Computed values

* rhombohedral Sc₂OSeF₂ (R3̄m, rhombohedral), at the lattice parameters of Lu₂OSeF₂: PBEsol static relative permittivity 55.7